Calculated properties

| compound | symmetry | system | theory | result | measured |
|---|---|---|---|---|---|
| 6H-CSi | - | - | r2SCAN | formation energy -0.3 eV per atom | formation enthalpy = -65.2 kJ/mol (6H, 298 K) |
| Ge$_4$HfMnNiZn$_2$ | Cmcm | - | r2SCAN | volume 16 Å³ per atom | - |
| NiP$_2$S$_4$Ti$_5$ | Pmma | - | PBEsol | magnetic moment 0.0 μB per atom | - |
| N$_2$ZnZr(10$\bar{1}$4) surface | R$\bar{3}$m | - | r2SCAN | surface energy 1.1 J/m² | - |
| BiFeO$_4$ | P2/c | - | r²SCAN+U | theoretical least direct gap 0.56 eV | - |
| FeNi2Bi | Pmna | - | r²SCAN+rVV10 | formation energy -0.1 eV per atom | - |
| Al$_3$LaPd$_2$ | P6/mmm | - | r2SCAN | formation energy -0.9 eV per atom | - |
| In7Ge3 | P21/m | - | r2SCAN | theoretical band gap 0.0 eV | - |
| CFe$_2$V$_2$ | P4/nmm | - | r2SCAN | magnetic moment 0.6 μB per atom | - |
| O$_6$Ti$_2$W | Cmmm | - | r²SCAN+U | theoretical least direct gap 0.89 eV | - |
| CaMgPb | Pnma | (101) surface | r2SCAN | work function 3.1 eV | - |
| Nb2Fe | I4/mmm | (105) surface | PBEsol | surface energy 2.6 J/m² | - |
| Al$_2$NbTi$_2$ | P2$_1$/m | - | r2SCAN | density 4.86 g/cm³; energy above competing phases 42 meV/atom; cohesive energy 4.96 eV/atom; states at Fermi level 0.48 per eV per atom | - |
| GdO$_3$Sb | P2$_1$/m | - | r2SCAN | formation energy -2.5 eV per atom | - |
| Cs$_2$Ge$_4$Mg | Cmcm | - | r2SCAN | magnetic moment 0.0 μB per atom | - |
| O$_6$V$_5$ | Fddd | element: Li | r2SCAN | mean binding energy of Li in the voids 1.44 eV; mean voltage on filling with Li 1.44 V; swelling on filling with Li 1.3 %; energy above rivals once filled with Li 14 meV per atom; largest strain on filling it with Li 1.3 % | - |